tetragonal PbTiO3(001) thin film (space group P4mm) with iridium (001) top and bottom electrodes shorted together, N = 16 cation planes, terminations TiO2 (bottom) and PbO (top), Ir electrodes, fcc, in-plane lattice set by the film, sharp interfaces, single domain
functional: TASK on r2SCAN+rVV10 geometries
remark: not checked against measurements; carriers spilled into the film in r2SCAN+rVV10, so barriers and fields reflect a pinned band edge, not the interface; such voltages were far off in lab checks, mostly with the wrong sign
built-in voltage (ΦBn,top − ΦBn,bottom)/q at D = 0: 0.93 V